Calculated properties

At the r²SCAN shifted to the HSE06 gap level, Pt5Ta4Ge5 [I-4] shows a real part of the refractive index at 589 nm with the electric field perpendicular to c of 5.19 and an index of refraction along c at a wavelength of 589 nm of 5.13.
According to r2SCAN, Sr2PdGa3Ge4 [P-4m2] has a wavelength at the reflectance minimum of 470 nm and a minimum reflectance of the dip of 49 %.